Computed values

compound	symmetry	theory	density of electronic states g(E) within roughly 0.4 eV on either side of the Fermi level [states/eV per atom]	spin polarization near EF [%]	highest spin moment of any atom [Bohr magnetons]	E_MCA (positive: easy axis, negative: easy plane) [meV per atom]	E_MCA/V (easy axis positive) [MJ/m³]	orbital contribution to the magnetic moment of the most magnetic element [Bohr magnetons]
Fe5Co3	Im-3m	PBEsol	0.697	-40.83	2.641	0.000	0.000	0.052